Simulation summary

Crystal & Symmetry & Case & Method & Remark & Result \\
\hline
Cd1 Pb1 Se1 Te1 & P4/nmm & at 3 GPa & MS-B86bl & - & atomic volume 27.8 Å³ per atom \\
Cd1 Li2 S1 Te1 & P3m1 & +1.5% isotropic strain within the (0001) plane & GGA-PBEsol & - & atomic volume 22.1 Å³ per atom \\
Hg2 Mg1 S3 & Cc & [010] axis strained uniaxially by +2.4% & HSE & - & theoretical smallest valence-to-conduction band gap at the same k-point 1.569 eV; strain energy per atom 2.319 meV per atom; axial stress under uniaxial loading (tensile positive) 1.266 GPa \\
ordered MgSe$_{0.75}$S$_{0.25}$ & P-43m & - & GGA-PBEsol & - & modulus of rigidity (Hill average) 15.76 GPa; VRH-averaged elastic modulus E 42.82 GPa; c$_{11}$ 62.09 GPa; c$_{12}$ 44.64 GPa; c$_{44}$ 23.40 GPa \\
UAuCu4 & F-43m & - & HSE & - & net magnetic moment μ 0.32 μ_B/atom \\
SrTl2P2 & P63/mmc & - & GGA-PBEsol & doubtful: two programs disagree under PBEsol & 589 nm refractive index 4.155 \\
Mn1 Pt5 Sb1 & P4/mmm & constrained to the MnCu$_{5}$Sb lattice & GGA-PBEsol & - & net magnetic moment μ 0.58 μ_B/atom \\
Ir6 Nb1 Ti5 & Immm & constrained to the Ti$_{5}$NbCo$_{6}$ lattice & HSE & - & density of states within about 0.4 eV of the Fermi energy 0.382 states/eV per atom \\
K2 O5 Sn2 & C2/m & - & MACE-MPA-0 (machine-learned potential) & - & K$_{0}$ 43 GPa \\
Ga5 In1 Se3 Te3 & Cm & +0.5% isotropic strain within the (001) plane & vdW-DF-cx & - & directional harmonic mean hole mass ⟨1/m$_{h}$*⟩⁻¹ 0.398 m_e \\
Pt1 Si1 Zr1 & P6$_{3}$mc & - & RPA@r2SCAN & - & formation enthalpy -1.05 eV atom⁻¹ \\
YHCl2 & P63/mmc & +1% uniaxial strain along [1-100], other dimensions held & DFT-LDA & - & theoretical bandgap 3.83 eV \\